LDA gives a bilayer of α-In2Se3-type In2S3 (fourfold side up) on α-In2Se3-type In2S3 (fourfold side down) sliding from AbBcA BcAaB to AbBcA CaBbC stacking (stacking written from the bottom layer up, anion sites capitalized) (remark: not checked against measurements; a change to the β form may be easier than sliding) a sliding barrier (out of AbBcA BcAaB stacking) of 26.65 meV per unit cell, a sliding barrier per area (out of AbBcA BcAaB stacking) of 2.104 meV/Å² and a sliding barrier (out of AbBcA CaBbC stacking) of 19.03 meV per unit cell. rev-vdW-DF2 gives AP-stacked bilayer HfS2 along the sliding path from AbC AcB to AbC BaC (under 8 GPa of vertical compressive stress, atomic planes lettered upward, capitals mark anions) (remark: not checked against measurements; sensitive to the choice of valence shells) a sliding barrier of 54.37 meV per unit cell, a sliding barrier per area of 4.798 meV/Å² and a peak interlayer shear stress of 1150 MPa. r2SCAN+rVV10 predicts that a bilayer of α-In2Se3 (fourfold side down) on α-In2Se3 (fourfold side up) sliding from AcBbA BcCaB to AcBbA CaAbC stacking (at -2% biaxial strain, sites lettered from the bottom, anions in capitals) (remark: not checked against measurements; a layer's own planes slip at some shifts, so it may keep its form only by symmetry; a change to the β form may be easier than sliding) has a sliding barrier of 17.34 meV per unit cell and a sliding barrier per area of 1.285 meV/Å². r2SCAN+rVV10 predicts that an antiparallel bilayer van der Waals heterostructure of PtSe2 on HfSe2 switching from the AbC AcB to the AbC BaC state by sliding (atomic planes listed from the bottom, A/B/C for anions, layers strained to share one in-plane unit cell) (remark: not checked against measurements) has a sliding barrier (out of AbC AcB stacking) of 24.35 meV per unit cell, a sliding barrier per area (out of AbC AcB stacking) of 2.036 meV/Å², a sliding barrier (out of AbC BaC stacking) of 8.50 meV per unit cell and a peak interlayer shear stress (out of AbC AcB stacking) of 410 MPa.